Simulation summary

Compound, Case, Method, Remark, Result
clean (0001) facet of Ru, "reaction Ru(EtCp)2 → C14H17Ru* + H* (by C-H scission; Ru(EtCp)2 = bis(ethylcyclopentadienyl)ruthenium) at a full inhibitor layer of 1-hexene (bound by BuCHCH2 → C6H11* + ½ H2; 4.4 per nm²), less one molecule per cell,, 1.57 nm² cell", optB88-vdW//r²SCAN+rVV10, not checked against measurements; an unconfirmed saddle, "transition-state energy relative to the separated reactants -0.33 eV; activation energy Ea referenced to the adsorbed state 0.95 eV; change in transition-state energy on inhibition, inhibited minus uninhibited, most favourable site on each surface 1.34 eV"
(0001) facet of hexagonal La2O3 bearing 10.0 hydroxyl (OH) groups per square nanometer, "reaction Hf(NMe2)4 → Hf(NMe2)3* + NMe2* (Hf(NMe2)4 = tetrakis(dimethylamido)hafnium), 1.20 nm² cell", HSE06-D3(BJ)//r²SCAN+rVV10, "r2SCAN+rVV10 missed its lab check on barriers; a lower path may exist; the slab has a lower form; the surface has many forms, and lower ones may exist", transition-state energy relative to the separated reactants -1.03 eV
"OH-terminated disordered RuO2 layer on Ru(0001) at 3.8 OH/nm², modelling native ruthenium oxide", "reaction O-H* + Ru(EtCp)2 → O-Ru(EtCp)* + EtCpH (Ru(EtCp)2 = bis(ethylcyclopentadienyl)ruthenium) at a full inhibitor layer of acetic acid (bound by AcOH + OH* → C2H3O2* + H2O; 3.8 per nm²), less one molecule per cell,, 1.57 nm² cell", optB88-vdW//r²SCAN+rVV10, not checked against measurements; its electronic state is in doubt; one patch of a glass that a learned potential made; the reference layer relaxed to a lower form, "transition-state energy relative to the separated reactants 0.83 eV; activation energy Ea referenced to the adsorbed state 1.95 eV; change in transition-state energy on inhibition, inhibited minus uninhibited, most favourable site on each surface 0.73 eV; ΔEr for forming the adsorbed products from the non-interacting reactants -0.06 eV; ΔE, separated reactants → separated products 1.00 eV"
clean (110) facet of Cu, "reaction Ru(EtCp)2 → Ru(EtCp)* + EtCp* (Ru(EtCp)2 = bis(ethylcyclopentadienyl)ruthenium) at a full inhibitor layer of (dimethylamino)trimethylsilane (bound by SiMe3(NMe2) → SiC5H14N* + ½ H2; 1.9 per nm²), 1.08 nm² cell", optB88-vdW//r²SCAN+rVV10, "not checked against measurements; a surface atom is drawn up, over an unknown barrier; from a constrained structure, not a true saddle; the inhibitors move aside, over an unknown barrier", "transition-state energy relative to the separated reactants 2.74 eV; activation energy Ea referenced to the adsorbed state 3.74 eV; change in transition-state energy on inhibition, inhibited minus uninhibited, most favourable site on each surface 2.70 eV"